Computed values

MoBr3 (molybdenum bromide) [P6_3/mcm, no. 193], at 600 kelvin by r2SCAN+U+rVV10 -> phonon thermal conductivity along the a axis 0.27 W/mK, lattice thermal conductivity κ_l in the b direction 0.27 W/mK, c-axis lattice thermal conductivity 4.4 W/mK
Tl2Mn3Cl8 (thallium manganese chloride) [C2/m, no. 12], at 300 kelvin by r2SCAN+U+rVV10 -> κ_L 0.66 W/mK, k_L (no isotope scattering) 0.66 W/mK, phonon thermal conductivity for a grain size of 100 nm 0.57 W/mK, thermal diffusivity α (lattice only) 0.46 mm²/s, isochoric volumetric heat capacity 1.45 MJ/(m³ K), heat-capacity-weighted anharmonic linewidth-to-frequency ratio in percent 7.1
TlErS2 (thallium erbium sulfide) [R-3m, no. 166], at 300 kelvin by r2SCAN+rVV10 -> phonon thermal conductivity along the a axis 2.3 W/mK, lattice thermal conductivity κ_l in the b direction 2.3 W/mK, c-axis lattice thermal conductivity 1.3 W/mK
BaSrAs2 [P-62m], at 300 K by r2SCAN+rVV10 -> phonon thermal conductivity along the a axis 1.9 W/mK, lattice thermal conductivity κ_l in the b direction 1.9 W/mK, c-axis lattice thermal conductivity 1.6 W/mK